Task: estimate the r2SCAN meta-GGA result for monoclinic ordered FrRb0.5K1.5H3 [Cm].
Answer: lowest optical phonon frequency at Γ (imaginary shown as negative) 30.37 1/cm, ε_∞ (isotropic average) 2.859 and polarization-averaged long-wavelength refractive index 1.691

Task: estimate the MS-PBEl result for orthorhombic LiZr3 [Pmmn] (remark: doubtful: it includes the strain energy of another functional's geometry).
Answer: heat of formation 0.24 eV atom⁻¹

Q: What does r²SCAN+D3(BJ) give for Ca4H6BrCl [C2/m] (+1.5% biaxial strain in the (010) plane)?
A: The V/N is 14.5 Å³ per atom.

Q: What does r2SCAN meta-GGA give for tetragonal MgZrCd [P4/nmm]?
A: The density is 5.820 g/cc, the average nearest-neighbor distance ⟨d_NN⟩ is 3.038 Å, the length of lattice vector a is 3.201 Å, the length of lattice vector c is 12.69 Å and the average distance from the Cd site to its 12 nearest neighbors is 3.111 Å.